Simulation summary

Formula; System; Method; Remark; ΔE_uptake of the ligand [eV]
adsorbate-free α-Al2O3(0001); reaction AlCl3* + PMe3(g) → AlCl3(PMe3)* at a top Al atom (originally bonded to 3 O), cell area 1.37 nm²; ωB97M-V//r²SCAN+rVV10; "not checked against measurements; a state may be metastable"; 1.12
alpha-AlF3 (01-12), 5-fold coordinated site; reaction Al(NH2)2* + F* + NH3(g) → Al(NH2)3* + HF(g) at a top Al atom (originally bonded to 5 F), cell area 1.92 nm²; HSE06-D3(BJ)//r²SCAN+rVV10; "not checked against measurements; a state may be metastable"; 1.29
m-HfO2(-111) chlorinated to 9.2 Cl per nm²; reaction Hf(HCOO)2* + Cl* + HCOOH(g) → Hf(HCOO)3* + HCl(g) at a top Hf atom (originally bonded to 4 O and 3 Cl), cell area 1.31 nm²; ωB97M-V//r²SCAN+rVV10; "not checked against measurements; includes the strain of a crowded layer; may include a rearrangement of the surface"; -0.30